According to r²SCAN, Cd2 Hg1 S4 Zn1 (P-4m2) has a density of 5.361 g/cm³, a mean distance to the nearest neighbour of 2.475 Å, a lattice constant a of 4.056 Å, a lattice constant c of 11.65 Å and a mean distance from the S site to its 4 nearest neighbours of 2.499 Å.
According to mBEEF, O8 Sn2 Ti1 V1 (Immm) has an energy of formation of -2.39 eV per atom.
According to r²SCAN, Pd3 Zn1 (Pm-3m) has a density of 11.01 g/cm³, a mean distance to the nearest neighbour of 2.738 Å, a lattice constant a of 3.872 Å and a mean distance from the Zn site to its 12 nearest neighbours of 2.738 Å.
According to PET-OMat-S+D3(BJ) (machine-learned potential), Al1 As6 B1 Ga1 In3 (Cm) has a volume of 23.7 Å³ per atom.
At the LDA (VWN) level, Ru1 Ti3 (Cmcm) (remark: doubtful: it includes the strain energy of another functional's geometry) shows an energy relative to the Immm structure of 36.99 meV/atom.
At the PBEsol level, Ba2CaO3 (C2/c) (+1.2% shear strain between [001] and [010]) shows a lowest optical phonon at the zone centre (negative if imaginary) of 44.75 cm⁻¹, a mean electronic relative permittivity of 4.070 and a long-wavelength refractive index (mean over directions) of 2.017.
At the AM05 level, C3 Nb1 Ta5 (P3m1) (remark: doubtful: it includes the strain energy of another functional's geometry) shows an energy of formation of -0.64 eV per atom.
At the r²SCAN level, At1 H2 Na3 (I4/mmm) (remark: without LO-TO splitting) shows a top optical phonon of 776 cm⁻¹.
At the r²SCAN0 level, Mg3 O4 V1 (P2/c) shows a calculated smallest direct gap of 4.769 eV and a largest spin moment on one atom of 2.623 μB.
At the SCAN+rVV10 level, Hf2BSe MAX phase (on the lattice of Hf2CSe) shows a calculated band gap of 0.00 eV.
At the PBEsol level, SrIrPdGa2 (I-4m2) shows a lattice constant a of 4.219 Å, a lattice constant c of 10.65 Å, a density of 9.209 g/cm³ and a mean distance to the nearest neighbour of 2.641 Å.
At the HSE06+D3 level, bromosilane (Cmc21) shows a calculated smallest direct gap of 6.159 eV.
At the LDA level, Ge4 Ta1 V4 Zr3 (I4mm) shows a density of states within about 0.4 eV of the Fermi level of 0.510 states/eV per atom.
According to r²SCAN0, Cd3Te2Se (Cm) has a calculated band gap of 2.20 eV.
At the r²SCAN level, AgCd2AlTe4 (I-42m) (+3% biaxial strain in the (001) plane) shows an energy relative to the unstrained cell of 7.235 meV/atom and a mean in-plane stress, positive in tension of 1.144 GPa.
At the PET-OMat-S (machine-learned potential) level, Rb2 S4 Sc1 Y1 (P-3m1) shows a shear modulus (Hill average) of 26.81 GPa, a Young's modulus (Hill average) of 67.01 GPa, an elastic constant C11 of 83.45 GPa, an elastic constant C12 of 28.49 GPa, an elastic constant C13 of 23.63 GPa and an elastic constant C33 of 83.49 GPa.